DFT-LDA predicts that tetragonal MoNb4 (I4/m) has a DOS near EF (about ±0.2 eV) of 1.150 states/eV per atom.
r2SCAN meta-GGA predicts that triclinic Ti2HfN3 (P-1) has a DOS near EF (about ±0.4 eV) of 0.410 states/eV per atom.
r2SCAN meta-GGA gives tetragonal Ag4NiSc5(110) surface (P4/mmm) (film thickness 6.9 Å) a surface formation energy of 1.24 J m-2.
DFT-LDA predicts that RbMnCl2Br (I4/mcm) has a highest spin magnetic moment among all atomic sites of 4.650 μB.
evGW0@r²SCAN gives Sn2Pt2S5Se3 (Pm) a computed widest band gap in the vicinity of the Fermi level of 1.466 eV and a computed energy gap between occupied and unoccupied states of 1.466 eV.
r²SCAN+D3(BJ)-ATM predicts that a sheet of Mo2S3Se (Pmc21) (4 layers) (remark: doubtful) has an E_vac − E_CBM of 5.63 eV.
r2SCAN meta-GGA predicts that the Zr_V defect in B2 RuV (Pm-3m) (sublattice concentration 1/16) has a length of lattice vector a of 3.005 Å, an average nearest-neighbor distance at the 8-coordinate dopant site of 2.707 Å and a relative change in volume per atom of 1.933 %.
DFT (PBEsol) predicts that rhombohedral Au3Mg4As(10-10) surface (R-3m) (film thickness 6.7 Å) has a surface formation energy of 0.90 J m-2.